Compound & Space group & Method & Remark & Result \\
\hline
HfFeGa2 & Pnma & DFT-r2SCAN & - & average QTAIM charge of Hf 1.36 e; average QTAIM charge of Fe -0.29 e; average QTAIM charge of Ga -0.53 e \\
Ca2RuO4 & I4/mmm & DFT-r2SCAN & - & distance between the nearest ruthenium and oxygen atoms 1.92 Å; distance between the nearest calcium and oxygen atoms 2.21 Å \\
Mg2PdRh2Zn5 & P4/mbm & DFT-r2SCAN & - & electric field gradient Vzz at Mg -3.29 ×10²¹ V/m²; asymmetry parameter of the electric field gradient at Mg 0.78; magnitude of e²qQ/h at the Mg site 15.8 MHz; highest nuclear quadrupole resonance frequency of magnesium 4.35 MHz; electric field gradient Vzz at Rh -3.93 ×10²¹ V/m²; asymmetry parameter of the electric field gradient at Rh 0.76 \\
D019 Co3Nb & - & DFT-r2SCAN & - & theoretical density 9.28 g/cc \\
IrPt2Ti & P4/mmm & DFT-r2SCAN & metallic, and in good metals electrons carry most of the heat & κe (Wiedemann–Franz, 300 K) 37 W/(m K); K/G 1.88; longitudinal wave velocity 5.20 km/s; transverse speed of sound 2.90 km/s; average sound velocity 3.23 km/s; Debye temperature 392 K; glass limit of κ_lat 1.0 W/(m K) \\
C20H36Sn2 & P-1 & r2SCAN+rVV10 & - & slope of Eg versus pressure 125 meV/GPa; theoretical volumetric deformation potential of the energy gap -1.32 eV; theoretical dE_g^dir/d ln V -1.24 eV; bulk modulus −V(∂P/∂V) 10.5 GPa \\
Li2SSe2Zr & Immm & DFT-r2SCAN & - & valence-band separation Ev1 − Ev2 0.09 eV \\
Cl6K2LiMo & R-3m & r2SCAN+U+rVV10 shifted to the HSE06 gap & - & RI (long-wavelength limit) 1.81; high-frequency relative permittivity 3.27; 589 nm refractive index 1.85; long-wavelength refractive-index anisotropy 0.008; birefringence Δn at 589 nm 0.009; Abbe number Vd 26 \\
TbTl & Pm-3m & DFT-r2SCAN & - & real part of the relative permittivity at 633 nm -6.1; ε2 at 633 nm 26 \\
AgScSe3Sr & C2/m & DFT-r2SCAN & - & formation energy per atom -1.62 eV/atom \\
La3GaO6 & Cmc21 & DFT-r2SCAN & - & slope of Eg versus pressure 25.5 meV/GPa; theoretical volumetric deformation potential of the energy gap -3.15 eV; bulk modulus −V(∂P/∂V) 123 GPa \\
Ba2Au2Al6Si3 & I4mm & DFT-r2SCAN & - & average QTAIM charge of Ba 1.19 e; average QTAIM charge of Au -3.02 e; average QTAIM charge of Al 1.59 e; average QTAIM charge of Si -1.96 e \\
MoNi4Pt3 & I4/mmm & DFT-r2SCAN & - & resistivity–mean free path product along the worst axis 13.0 ×10⁻¹⁶ Ω m² \\
Fe2NbSc & Fm-3m & DFT-r2SCAN & - & average Bader volume of Sc 10.0 Å³; average Bader volume of Nb 16.4 Å³; average Bader volume of Fe 16.6 Å³ \\
BaIr2O6 & R3 & DFT-r2SCAN & - & Ba 5d projected DOS at the Fermi level (states/eV per Ba atom) 0.039; Ir 5d projected DOS at the Fermi level (states/eV per Ir atom) 0.66; O 2p projected DOS at the Fermi level (states/eV per O atom) 0.19 \\
Ni2PdY8 & C2/m & DFT-r2SCAN & - & resistivity–mean free path product along the worst axis 31.9 ×10⁻¹⁶ Ω m²; current spin polarization 15 % \\